r²SCAN gives Al17P18H3 (Cm) a bulk modulus of 80 GPa. r2SCAN+rVV10 predicts that the (110) face of Cs8PdI6 (Pm-3m) has a surface energy of 0.20 J/m². r²SCAN gives Cr2MnC2 (Pnma) a largest atomic moment of 2.05 μB, a magnetisation of 0.00 T and a size of the spin polarisation at Fermi level of 0.00 %. r²SCAN gives ThPd5Ga2 (I4/mmm) a shear modulus of 48 GPa and a Young's modulus of 131 GPa. r²SCAN predicts that MnRh2ZnSb (P4/nmm) (remark: the magnetic order is undecided) has a lead of parallel spins over the best other order of -1 meV per magnetic atom. r²SCAN gives LaNi2Zn3 (P6/mmm) a net moment of 0.00 μB per atom. r²SCAN predicts that Ca3N2 (C2/m) has an energy of formation of -0.88 eV per atom. Experiment gives Ca3N2 (Ia-3) a formation enthalpy of -430 kJ/mol. r²SCAN gives Ra3H (P6322) an energy of formation of -0.14 eV per atom. r²SCAN predicts that the (20-1) face of FeCoSi2 (P21) has a work function of 4.90 eV. r²SCAN predicts that the (010) face of NiRuP6 (C2/m) (spin polarisation off) has a work function of 4.97 eV. r2SCAN+U gives a neutral vacancy on the Ni sublattice in CaNiFeO(PO4)2 (Pnma) (Ni-rich) a defect formation energy of 4.37 eV. r2SCAN+rVV10 predicts that the (011) face of Na2S·5H2O (Cmcm) has a surface energy of 0.44 J/m². r2SCAN+rVV10 gives Ba4SiTe2 (I-42d) a volume of 39.2 Å³ per atom. r2SCAN+rVV10 gives TcCd7As16 (I222) an energy of formation of -0.03 eV per atom. r²SCAN gives NiIrAsSe3 (Pc) a density of 8.65 g/cm³, an energy above competing phases of 59 meV/atom and a cohesive energy of 4.11 eV/atom. r2SCAN+U gives Sr16Co7PtMo8O48 (P-1) an energy above competing phases of 28 meV/atom.